{"formula": "rhombohedral CsTl(IO3)2", "sg": "R3m, no. 160", "xc": "r2SCAN", "density ρ [g cm⁻³]": 5.81, "energy relative to the most stable decomposition products [meV/atom]": 4, "cohesive energy Ec [eV/atom]": 3.02}
{"formula": "monoclinic TlSn2SbS4", "sg": "Cm, no. 8", "xc": "r2SCAN", "density ρ [g cm⁻³]": 5.28, "energy relative to the most stable decomposition products [meV/atom]": 25, "cohesive energy Ec [eV/atom]": 3.30}
{"formula": "hexagonal K7NaSe3", "sg": "P63mc, no. 186", "xc": "r2SCAN+rVV10", "density ρ [g cm⁻³]": 2.25, "energy relative to the most stable decomposition products [meV/atom]": 118, "cohesive energy Ec [eV/atom]": 2.37}
{"formula": "monoclinic Cd4AsSe2Cl", "sg": "Pm, no. 6", "xc": "r2SCAN+rVV10", "density ρ [g cm⁻³]": 5.22}